DFT results

(100) Zr3SiN surface in Cmcm, 5.1 Å thin film
functional: r²SCAN
surface energy σ: 2.32 J m-2

SnHg3Se4 in I-42m, Au substituting for Hg (site 2 of 2), 1 in 12
functional: r2SCAN+D3(BJ)-ATM
energy of substitution: 0.49 eV

LaCrAs2, (11-20) film, about 8 Å thick (on the ordered crystal's own axes), with Sm for the outermost La
functional: PBEsol+DMFT
largest lasting magnetic moment of any d shell in the paramagnetic regime: 3.617 Bohr magnetons
maximum instantaneous local moment of a d shell: 3.818 Bohr magnetons

TiNbFe4 in F-43m, neutral Fe-on-Nb antisite, 24-atom host supercell, chemical potentials taken from the elemental phases
functional: GGA-PBEsol
E_f: 0.96 eV

MgScNi4 in F-43m
functional: HSE
DOS within ~0.4 eV of E_F: 0.465 states/eV per atom

Ti4N in Cmmm, neutral Ti vacancy (14-fold site), 30-atom supercell
functional: HSE
DOS within ~0.4 eV of E_F: 0.488 states/eV per atom

CdHg4SeS4 in P1
functional: Stillinger-Weber (force field)
transverse wave speed c_T in a polycrystalline solid: 1.883 km/s
Θ_D (elastic): 213.0 K

BaCoSi2, (100) surface slab, thickness ≈ 10 Å, indices referred to the ordered cell, Sr substituted for the outermost Ba
functional: HSE
calculated bandgap: 0.00 eV

(001) Ta6WMo5 surface in Immm, 20.3 Å thin film
functional: HSE
remark: doubtful: it includes the strain energy of another functional's geometry
surface energy σ: 2.97 J m-2

IrCo4Ni2 in R3m, (11-20) surface, 3.8 Å film
functional: GGA-PBEsol
DOS within ~0.2 eV of E_F: 1.489 states/eV per atom
near-E_F spin polarization: -51.50 %
highest spin magnetic moment among all atomic sites: 1.947 Bohr magnetons

ScPt6Al in P4/mmm, Ag on the Pt site (next to 4 Al and 8 Pt), substituted fraction x = 1/24
functional: WC
DOS within ~0.4 eV of E_F: 0.537 states/eV per atom

Mg3Pd2Ag3 in P-62m, Mn substituting for Mg, 1 in 9
functional: r²SCAN
unit-cell parameter a: 7.277 Å
lattice parameter c: 2.981 Å
average nearest-neighbor distance at the 12-coordinate dopant site: 2.868 Å
relative change in volume per atom: -0.507 %

AuInO2 in R-3m, neutral In-on-Au antisite, 28-atom host supercell, chemical potentials taken from the elemental phases
functional: GGA-PBEsol
E_f: -1.28 eV

Ca6Pt5Au in Immm
functional: MACE-MPA-0 (machine-learned potential)
remark: without LO-TO splitting
maximum zone-center phonon frequency (no LO-TO splitting): 220 1/cm

In4Ga2PAs5 in C2, neutral In vacancy (next to 4 As), 36-atom supercell
functional: r²SCAN
avg. 1NN radial relaxation around the defect (+ outward, − inward): -0.273 Å
maximum host-atom displacement: 0.350 Å

Y4Co4InGa in C2
functional: vdW-DF-cx
calculated bandgap: 0.00 eV